MnOF (C2/m, monoclinic) (temp. 600 K) was studied in r2SCAN+U, where its frequency below which heat is carried in 100 nm grains (50%) equals 127 cm-1 and its frequency below which heat is carried in 100 nm grains (90%) equals 385 cm-1.